Formula; Symmetry; Case; Method; Remark; Result
Ta8W7Au6; Fmmm; (001) surface; RPBE; on (001), next to Au and Ta; "E_TS for H2 dissociation in RPBE 0.81 eV; dissociative chemisorption energy of H2 with fragments on neighbouring sites at the RPBE level 0.45 eV"
RhCuGa2(110) slab; Cmme; -; RPBE; on (110), next to Rh; E_TS for H2 dissociation in RPBE 0.13 eV